First-principles data

With HISS, we obtain for interstitial oxygen near the interface of SiO2 with Si0.75Ge0.25(110) pseudomorphically strained to Si (0.6 Å into the Si0.75Ge0.25 from interface 1, bonded to 2 Si at charge 0) (remark: one site in one model; shallow levels aren't counted) a stable charge state q for EF anywhere in the Si0.75Ge0.25 band gap of 0.00 e.